Computed values

Formula & Space group & Theory & Result \\
\hline
barium manganese oxide Ba$_3$MnO$_5$ & I4/mcm & r2SCAN+U & energy above hull 52 meV/atom; density 5.83 g/cm³ \\
Sr4Au5Ge3 & Cm & DFT (r2SCAN) & volume 23.9 Å³ per atom \\
Na₂FeU₂(C₂O₄)₆·4H₂O & P1̄ & r2SCAN+U & electrons per atom (filled shells, H 1s) 0.3; band centre from the valence band top (filled shells, H 1s) -8.63 eV; electrons per atom (filled shells, C 2p) 1.4; band centre from the valence band top (filled shells, C 2p) -6.74 eV; electrons per atom (filled shells, O 2p) 4.6; band centre from the valence band top (filled shells, O 2p) -4.83 eV \\
KRhNp2S4 & Cmcm & hybrid DFT (HSE06) & computed band gap 0.00 eV \\
CoZn intermetallic & P4/mmm & DFT (r2SCAN) & net moment 0.00 μB per atom \\
NaO$_{12}$Sb$_3$Sr$_4$ & P2$_1$/c & DFT (r2SCAN) & mean Bader charge (Na) 0.87 e; mean Bader charge (Sr) 1.64 e; mean Bader charge (Sb) 3.00 e; mean Bader charge (O) -1.37 e \\
Sr3Ag & Cmcm & DFT (r2SCAN) & computed band gap 0.00 eV \\
Cu$_4$In$_3$Sn intermetallic & Pmm2 & DFT (r2SCAN) & absorption of a small sphere in water (400 to 700 nm) 10 μm²/μm³; absorption of a small sphere in water (700 to 1350 nm) 2.4 μm²/μm³ \\
calcium chromium zirconium nitride CaCrZr$_2$N$_4$ & Cmcm & DFT (r2SCAN) & nearest neighbours (Cr–N) 1.87 Å; nearest neighbours (Zr–N) 2.12 Å; nearest neighbours (Ca–N) 2.53 Å \\
yttrium palladium germanide Y$_3$Pd$_{20}$Ge$_6$ & Fm$\bar{3}$m & DFT (r2SCAN) & states at the Fermi level 0.38 per eV per atom \\
rubidium thallium neptunium fluoride Rb$_2$TlNpF$_8$ & I$\bar{4}$m2 & r2SCAN+U & site moments (Np) 1.82 μB \\
Bi$_2$Cu$_2$O$_4$Se$_2$Y & I4/mmm & DFT (r2SCAN) & permittivity at 633 nm (ε1) 7.5; permittivity at 633 nm (ε2) 1.8 \\